Simulation summary

Calculations on Ru-99 Mossbauer data on triclinic RuRbH2Cl8 in P-1 with r²SCAN+rVV10 yield a chemical isomer shift of Ru relative to ruthenium metal of -0.15 mm/s, a Mössbauer quadrupole coupling of ruthenium of -0.28 mm/s, a main component Vzz of the EFG tensor at Ru of -3.60 ×10²¹ V/m² and a (Vxx − Vyy)/Vzz at the Ru site of 0.48.